Simulation summary

Q: What does linear response in r2SCAN give for ScPt2Ge (scandium platinum germanide) in Cmcm?
A: The electron-phonon coupling constant λ (r2SCAN) is 0.39.

Q: What does linear response in r2SCAN give for AcHg2 intermetallic in Imma?
A: The electron-phonon coupling constant λ (r2SCAN) is 1.10.

Task: estimate the linear response in r2SCAN result for CsNi2P2 (cesium nickel phosphide) in I4/mmm.
Answer: electron-phonon coupling constant λ (r2SCAN) 0.50

Q: What does linear response in r2SCAN give for ThAu2 intermetallic in P6/mmm?
A: The electron-phonon coupling constant λ (r2SCAN) is 0.38.